HSE06 predicts that orthorhombic Tl$_3$SbO$_7$ (space group Cmcm, No. 63) has a calculated bandgap energy of 0.30 eV.